Calculated properties

cubic AlNi [Pm-3m, cubic], vacancy-mediated Zr diffusion, substitutional on the Al site, paired with an Al vacancy, chemical potentials limited by the elemental phases or spontaneous vacancy formation, competing compounds neglected by optB86b-vdW on r2SCAN geometries (remark: the same calculation in r2SCAN missed its lab check; an upper bound; diffusion in real samples may be far faster) -> Ni-rich activation energy for diffusion via equilibrium vacancies 2.30 eV, Al-rich activation energy for diffusion via equilibrium vacancies 3.37 eV
aqueous [Zr(C3H2O4)(OH)3(H2O)]⁻, distorted octahedral, singlet, ligand bound by 2 carboxyl O; ligand, in any protonation state: malonate by ωB97M-V/SMD//B3LYP-D4 with no outer waters -> smallest Zr–O_carboxyl WBI 0.45, largest Wiberg bond index between Zr and a carboxyl O of the ligand 0.47, WBI_min(Zr–OH) 0.81, highest WBI among the Zr–OH bonds 0.84, Wiberg bond index for Zr–O(aqua) 0.25
amorphous InGaZnO4 (cooled at 3 K/ps), Ga atom (bonded to 4 O; 3.61 Å from the defect) at interstitial H (charge +1; as a hydroxyl; nearest metals Zn at 2.4 Å, Zn at 2.5 Å, In at 2.6 Å, Ga at 2.9 Å and In at 3.0 Å) by HSE06 on r2SCAN geometries (remark: such values missed their lab check; a learned potential made the glass; includes a lasting rearrangement of the glass) -> ⁷¹Ga quadrupolar coupling constant C_Q 18.7 MHz
amorphous In-Ga-Zn-O (In:Ga:Zn = 1:1:2), Zn atom (bonded to 4 O; 3.92 Å from the defect) at an O vacancy holding one H (charge +1; as H on metal; the missing O was bonded to 1 In, 1 Ga and 1 Zn; nearest metals Ga at 1.6 Å, In at 2.1 Å, Zn at 2.4 Å, Zn at 3.2 Å and Zn at 3.3 Å) by r²SCAN (remark: such values missed their lab check; a learned potential made the glass; the sign means little, as η is near 1) -> ⁶⁷Zn quadrupolar coupling constant C_Q -10.7 MHz, asymmetry parameter of the nuclear quadrupole interaction 0.90
cubic CoSi [P213, cubic], freestanding NW (wire axis ∥ [111], D = 0.59 nm), 20 atoms per unit cell, composition Co10Si10 by PBEsol on rescaled r2SCAN geometries (remark: this method missed its lab check on elements' work functions) -> workfunction ϕ 4.54 eV
pristine (100) facet of Cu, ordered monolayer of the sulfonic acid C18H38O3S (R-SO3H → RSO3* + ½ H2, R = octadecyl) by r2SCAN+rVV10 on rev-vdW-DF2 geometries (remark: this kind of calculation missed its lab check) -> packing density with the lowest energy per molecule among 3.94, 4.51 and 5.26 4.51 molecules/nm²
gas-phase dissociative ionization e⁻ + AlMe(iBu) → AlMe⁺ + iBu + 2 e⁻ by CCSD(T)//ωB97X-D3(BJ) (remark: not checked against measurements) -> Eth (thermochemical, 0 K) 9.52 eV
lutetium–osmium neutral-atom pair in isolation, lowest-lying state found, measured from the free-atom dissociation limit by scalar-relativistic Hartree-Fock (remark: not checked against measurements; lacks spin-orbit coupling, which matters here) -> two-body interaction energy at 1.1 Å separation 159.2 eV, two-body interaction energy at 1.2 Å separation 97.29 eV, two-body interaction energy at 1.3 Å separation 59.67 eV, two-body interaction energy at 1.4 Å separation 36.53 eV, two-body interaction energy at 1.5 Å separation 22.37 eV, two-body interaction energy at 1.6 Å separation 13.87 eV
reaction Ru(acac)2(CO)2(g) + 6 Zn(C2H5)2(g) → Ru(s) + 6 Zn(g) + 15 C2H4(g) + 6 CO(g) + 7 H2(g), acac: acetylacetonate by RPBE//rev-vdW-DF2 (remark: this method missed its lab check, putting depositions too far uphill) -> ΔE_elec of reaction 17.98 eV, ΔrG at 200 °C, pi = 1 bar for every gas -1.89 eV, ΔrG at 300 °C, pi = 1 bar for every gas -5.49 eV, ΔrG at 400 °C, pi = 1 bar for every gas -9.08 eV
a single Mo adatom on Co(0001) with Sn in a quarter of its top layer by transition-state theory on RPBE (remark: not checked against measurements; the adatom is metastable, as it's lower once it enters or rearranges the surface; the added element's arrangement is assumed) -> single-path hopping rate in the most favourable direction at 25 °C 0.12 s⁻¹, single-path hopping rate in the most favourable direction at 100 °C 56 s⁻¹, single-path hopping rate in the most favourable direction at 250 °C 61000 s⁻¹, single-path hopping rate in the most favourable direction at 400 °C 2.9e+06 s⁻¹
monoclinic (P21/c) ZrO2 with Co on 3.12% of the cation sites and compensating vacancies on 1.56% of the O sites, stress-free, one quasi-random Zr31CoO63 cell by GGA-PBEsol (remark: not checked against measurements) -> energy relative to the polar o-phase (Pca2_1) -53.6 meV per formula unit
gas-phase reaction NbI5 + NH3 → NbI4(NH2) + HI by ωB97M-V (remark: not checked against measurements; the barrier from the reactants' complex may be much higher) -> ΔH^‡ at 298 K for one step, referenced to isolated reactants 36.9 kJ/mol, ΔG‡ (298 K, 1 bar), one step, relative to separated reactants 82 kJ/mol, ΔG‡ (500 K, 1 bar), one step, relative to separated reactants 114 kJ/mol, ΔG‡ (700 K, 1 bar), one step, relative to separated reactants 145 kJ/mol, Eyring activation entropy of one step at 298 K and 1 bar, with separated reactants as reference -151 J/(mol K)
TiF3 adsorbed on C49 TiSi2(021) with Si termination (a < c < b setting) by rev-vdW-DF2 (remark: the surface itself rearranges) -> change in zero-point energy upon adsorption 0.05 eV, Bader charge on the adsorbate (net) -0.30 e, adsorbate-induced work function change, one adsorbate per 1.36 nm² 0.24 eV, highest harmonic wavenumber of the adsorbate 695 1/cm
zinc-blende Si0.5Ge0.5, Co-for-Si substitution (CoSi), ordered alloy, total magnetic moment 2 μB for q = -1 and 3 μB for q = -2 by HSE (remark: such barriers missed their lab check, and real ones can be far lower) -> classical activation energy for electron capture at charge -1, from the CC diagram 0.43 eV, ΔEb for e⁻ capture (Marcus), initial charge state -1 0.51 eV
monoclinic ZrO2 [P21/c], Ti on Zr's site, charge -2, spin 1, about C1 symmetry, nucleus: Zr with 7 O at 1.98 to 2.32 Å, 3.93 Å from the atom with the most spin by r2SCAN on HSE06 geometries (remark: hardly checked against measurements for such a metal; the isotropic part lacks core polarization; in a test radical the isotropic part was over 25% off the all-electron value) -> anisotropic component (A∥ − A_iso)/2 of the ⁹¹Zr hyperfine tensor 0.46 MHz
m-HfO2(-111) with surface hydroxyls present as bridging OH (2.3 nm⁻²) and terminal OH (2.3 nm⁻²), tetrakis(dimethylamido)hafnium adsorbed, 1.31 nm² surface unit cell by transition-state theory on r2SCAN+rVV10 (remark: not checked against measurements) -> Arrhenius Ea for molecular desorption at 250 °C 2.95 eV, log10 of the desorption prefactor of the molecularly adsorbed species in s⁻¹ at 250 °C 25.3, lg(k_des/s⁻¹), molecular desorption, T = 150 °C -9.8, lg(k_des/s⁻¹), molecular desorption, T = 250 °C -3.1, lg(k_des/s⁻¹), molecular desorption, T = 350 °C 1.5, lg(k_des/s⁻¹), molecular desorption, T = 450 °C 4.7